HSE06 hybrid DFT predicts that Be in place of Ga at the interface of Pt(001) on GaAs(001) (1.56×10¹⁴ per cm²) (remark: a nearly equal site gives another shift; a lone dopant may differ; an idealized interface; the same calculation in r2SCAN failed its lab check on Si and Ge) has an electron barrier height of 0.77 eV and a φ_B,p of 0.58 eV.
r2SCAN meta-GGA gives crystalline Au/amorphous Al2O3, with 2 O/nm² at the interface (remark: a learned potential made the glass; this method failed its lab check) an effective metal work function of 5.960 eV.
r2SCAN meta-GGA predicts that PtSi/InP(110) has an interfacial energy σ of 0.79 J/m^2.
r2SCAN+rVV10 predicts that Cmcm TiSi2(001) on P4/mbm Nb3Si2(100) has a work of separation W_sep of 3.83 J/m^2, a d_min (film–substrate) of 2.37 Å and a Φ(TiSi2) − Φ(Nb3Si2) of 1.11 eV.